Simulation summary

| Crystal | Space group | System | Method | Remark | Result | experiment |
|---|---|---|---|---|---|---|
| Ge3C | P3m1, trigonal | (11-20)-oriented surface, 5.5 Å film | LDA | doubtful | density of states within about 0.2 eV of the Fermi level 0.129 states/eV per atom | - |
| TiSSe | P63mc, hexagonal | free-standing 2D crystal, 4 layers | r2SCAN+rVV10 | - | density of states within about 0.2 eV of the Fermi level 0.196 states/eV per atom | - |
| W3Ge2Si4 | Fmm2, orthorhombic | (010)-oriented surface, 20.8 Å film | PBE | - | density of states within about 0.2 eV of the Fermi level 0.429 states/eV per atom | - |
| PdNiGe2 | P21/m, monoclinic | (010)-oriented surface, 5.3 Å film | PW91 | - | density of states within about 0.2 eV of the Fermi level 0.441 states/eV per atom | - |
| In3AuSn | Cm, monoclinic | - | PBEsol | - | density of states within about 0.2 eV of the Fermi level 0.372 states/eV per atom | - |
| NbMo2 | P-3m1 | (0001) surface, 8.4 Å film | PBE | - | density of states within about 0.2 eV of the Fermi level 0.984 states/eV per atom | - |
| Ge2SiC | R3m, rhombohedral | (11-20)-oriented surface, 5.3 Å film | PBE | doubtful | density of states within about 0.2 eV of the Fermi level 0.141 states/eV per atom | - |
| TiRuO4 | Cmmm | (010) surface, 13.2 Å film | r2SCAN | - | density of states within about 0.2 eV of the Fermi level 0.325 states/eV per atom; spin polarisation near the Fermi level -87.07 %; largest spin moment on one atom 1.115 μB | - |
| Au2Cu2InSn | I4mm, tetragonal | - | PBEsol | - | density of states within about 0.2 eV of the Fermi level 0.296 states/eV per atom | - |
| awaruite (Ni3Fe) | - | (111)-oriented surface, 8.1 Å film | PBEsol | - | density of states within about 0.2 eV of the Fermi level 0.819 states/eV per atom; spin polarisation near the Fermi level -67.21 %; largest spin moment on one atom 2.934 μB | - |
| CdAl5 | P2/m, monoclinic | (001)-oriented surface, 21.6 Å film | WC | - | density of states within about 0.2 eV of the Fermi level 0.441 states/eV per atom | - |
| In | Im-3m | (111) surface, 6.4 Å film | PBEsol | - | density of states within about 0.2 eV of the Fermi level 0.508 states/eV per atom | - |
| Be2Cr | P63/mmc, hexagonal | (10-10)-oriented surface, 7.3 Å film | vdW-DF-cx | doubtful | density of states within about 0.2 eV of the Fermi level 0.595 states/eV per atom | - |
| AuCu3-type YIn3 | - | (111)-oriented surface, 8.1 Å film | r2SCAN | doubtful | density of states within about 0.2 eV of the Fermi level 0.592 states/eV per atom | - |
| TiVP2S6 | C2, monoclinic | free-standing 2D crystal, 1 layer | PBE+D3(BJ) | doubtful | density of states within about 0.2 eV of the Fermi level 0.288 states/eV per atom; spin polarisation near the Fermi level -99.93 %; largest spin moment on one atom 1.919 μB | - |
| ordered TiSi0.5Ge0.5 | P-6m2, hexagonal | (010)-oriented surface, 3.5 Å film | PBEsol | doubtful | density of states within about 0.2 eV of the Fermi level 0.462 states/eV per atom | - |
| TiW4 | C2/m, monoclinic | (110)-oriented surface, 8.4 Å film | PW91 | - | density of states within about 0.2 eV of the Fermi level 0.855 states/eV per atom | - |
| RuIr | P-6m2 | (11-20) surface, 6.8 Å film | PBE | - | density of states within about 0.2 eV of the Fermi level 1.500 states/eV per atom | - |
| α-titanium monoxide | - | (010)-oriented surface, 4.1 Å film | r2SCAN | - | density of states within about 0.2 eV of the Fermi level 0.394 states/eV per atom | - |
| alpha-iron | - | - | PBEsol | - | density of states within about 0.2 eV of the Fermi level 0.972 states/eV per atom; mean Fermi velocity 3.925 10⁵ m/s; spin polarisation near the Fermi level 46.61 %; largest spin moment on one atom 2.237 μB | ordered moment 2.18 μB (for Fe, net of 3d and 4s parts, neutron diffraction) |
| AuPdSn2 | P-3m1 | (11-20) surface, 8.5 Å film | PBE | - | density of states within about 0.2 eV of the Fermi level 0.641 states/eV per atom | - |
| ZrCrRu2 | P4/mmm | (110) surface, 8.9 Å film | RPBE | - | density of states within about 0.2 eV of the Fermi level 1.257 states/eV per atom; spin polarisation near the Fermi level 39.03 %; largest spin moment on one atom 2.872 μB | - |
| TiSnS4 | P2/m | - | PBE+D3(BJ) | - | density of states within about 0.2 eV of the Fermi level 0.162 states/eV per atom | - |
| ordered Si0.5Ge0.25Sn0.25 | P3m1, trigonal | - | r2SCAN | doubtful | density of states within about 0.2 eV of the Fermi level 0.062 states/eV per atom | - |
| WPdSi | Pnma, orthorhombic | (001)-oriented surface, 3.7 Å film | PBE | - | density of states within about 0.2 eV of the Fermi level 0.611 states/eV per atom | - |
| PbSnTe2 | - | (110) thin film, about 10 Å thick ({100} on the underlying cubic axes), with Cd for the outermost Sn | WC | - | density of states within about 0.2 eV of the Fermi level 0.154 states/eV per atom | - |
| nickel monosilicide | Pmmn, orthorhombic | - | LDA | - | density of states within about 0.2 eV of the Fermi level 0.278 states/eV per atom; mean Fermi velocity 5.868 10⁵ m/s | - |
| rock-salt lanthanum monosulfide | - | (001)-oriented surface, 11.6 Å film | PBE+SOC | - | density of states within about 0.2 eV of the Fermi level 0.577 states/eV per atom | - |
| Co | Fm-3m | (110) surface, 7.3 Å film | PBE | doubtful | density of states within about 0.2 eV of the Fermi level 2.780 states/eV per atom | - |
| La2AgCuSi2 | P-6m2, hexagonal | (11-20)-oriented surface, 8.5 Å film | RPBE | - | density of states within about 0.2 eV of the Fermi level 0.581 states/eV per atom | - |
| alpha′-Ag3In | - | (111)-oriented surface, 9.8 Å film | PBE | - | density of states within about 0.2 eV of the Fermi level 0.416 states/eV per atom | - |
| LiPd2Sn | Fm-3m, cubic | - | PBEsol | - | density of states within about 0.2 eV of the Fermi level 0.399 states/eV per atom; mean Fermi velocity 8.628 10⁵ m/s | - |